Calculated properties

TiFe$_{3}$Co$_{2}$ (Cmmm), -3% (010) biaxial strain; DFT (PBE) (remark: doubtful); longest Co bond length in the first coordination shell: 2.862 angstrom; strain along the (010) plane normal: 2.315 %